Calculated properties

Pm-3m PbTiO3(100) on P63mc BeO(10-10) was studied in r²SCAN+rVV10, where its work of separation equals 1.39 J/m², its shortest distance across equals 1.59 Å and its interface dipole equals -1.07 eV.

Fm-3m Al(100) on Cmc21 SrBi2Ta2O9(100) was studied in r²SCAN+rVV10 (remark: this method failed a lab check: work of separation), where its work of separation equals 2.57 J/m².

Ga2Te5(100) (I4/m) on a Nd2O2Te(101) (I4/mmm) substrate was studied in r²SCAN+rVV10, where its work of separation equals 0.37 J/m², its shortest distance across equals 3.29 Å and its interface dipole equals 1.36 eV.

TaSi2(10-10) (P6_422) on a Li2ZrF6(10-11) (P-31m) substrate was studied in r²SCAN+rVV10 (remark: this method failed a lab check: work of separation), where its work of separation equals 0.75 J/m².